Simulation summary

Within HSE06, a neutral Zr vacancy in N$_6$Nb$_5$Zr (#187) (48-atom cell) is found to have a D(E) averaged from about 0.4 eV below to about 0.4 eV above E$_F$ of 0.185 states/eV per atom.
A (10$\bar{1}$1) slab of Ir$_3$Sn$_4$ (#166) (7.1 Å film) was studied in rev-vdW-DF2, where its workfunction equals 4.49 eV.
Within r2SCAN, a neutral native Sb interstitial in RbSbTe$_2$ (#160) (28-atom cell) (remark: doubtful) is found to have a calculated maximum bandgap in the neighbourhood of the Fermi energy of 0.390 eV.
Within r2SCAN, a (100) slab of ordered InP$_{0.2}$As$_{0.8}$ (#139) (6.0 Å film) is found to have a specific surface energy of 0.73 J m-2.